Simulation summary

Eu2Ca4Sn3Pb5 in C2 | GGA-PBEsol | DOS within ~0.4 eV of E_F: 1.212 states/eV per atom | spin polarization near the Fermi level: 60.92 % | maximum site-projected spin moment: 6.874 μ_B | formation energy referenced to the Immm phases of EuCa2Sn4 and EuCa2Pb4: 3.644 meV/atom
PtPd4Bi, film, in (010) orientation,, about 8 Å thick (on the ordered crystal's own axes), with Zn for the outermost Pd | GGA-PBEsol | work function φ: 4.19 eV
HfZn3Ga3 in R-3m | OFR2 | V/N: 17.3 A^3/atom
FeZrF6 in Fm-3m, neutral Zr vacancy, 32-atom cell | r²SCAN | spin polarization near the Fermi level: -6.32 % | maximum site-projected spin moment: 4.088 μ_B
Sr2Ag4ZnAl3 in P-4m2 | vdW-DF2 | DOS within ~0.4 eV of E_F: 0.548 states/eV per atom
Ti5Co6Cu in Immm | PET-OMat-S (machine-learned potential) | frequency of the lowest Γ-point optical mode (negative values denote imaginary frequencies): 110.3 cm^-1
SrAuAs in P-6m2, (11-20) surface, 4.4 Å film | PET-OMat-S (machine-learned potential) | surface energy per unit area: 0.68 J/m2
K2Ni3Se4 in Fddd | vdW-DF2 | calculated direct band gap: 0.476 eV
AlAsSiS, ultrathin sheet | r²SCAN (remark: doubtful) | electron affinity: 3.90 eV
TiRuP in P31m | LDA | DOS within ~0.4 eV of E_F: 0.692 states/eV per atom
In2TeS4(100) slab in I4/m, 14.5 Å film | r²SCAN | surface energy per unit area: 0.24 J/m2
LuH2O2Cl in P2_1/m, neutral Cl monovacancy (VCl), 24-atom cell, from the pure elements | WC (remark: doubtful: it includes the strain energy of another functional's geometry) | formation energy: 4.90 eV
molybdenite (molybdenum(IV) sulfide) in P6_3/mmc, Ga substituting for Mo (GaMo), 1 in 8 | HSE | calculated max. energy gap near E_F: 0.680 eV | calculated energy separation between the highest filled and lowest empty states: 0.000 eV
BaIr8P4(110) slab in I4/m, 14.6 Å film | r²SCAN | average nearest-neighbor distance ⟨d_NN⟩: 2.350 Å | vertical distance between the film's topmost and bottommost nuclei: 12.85 Å | smallest interatomic separation: 2.218 Å
La3In2 in Immm | HSE | calculated bandgap energy: 0.00 eV
BaCa2Au2 in Cmc2_1 | r2SCAN+SOC | DOS within ~0.4 eV of E_F: 0.657 states/eV per atom